[DFT-r2SCAN] orthorhombic Pb3Se2SnTe2 (#42): energy of mixing from Pb2SeTe and Sn2SeTe in the Pmm2 structure = -0.782 meV/atom
[DFT-HSE06] Sn3PbSe2Te2 (Fmm2): energy of mixing from Pb2SeTe and Sn2SeTe in the Pmm2 structure = 4.201 meV/atom